Simulation summary

Q: What does PBE+D3 give for a neutral S interstitial in Cd2SSe [R3m] (28-atom cell, from the pure elements) (remark: doubtful: it includes the strain energy of another functional's geometry)?
A: The energy of formation is 1.30 eV.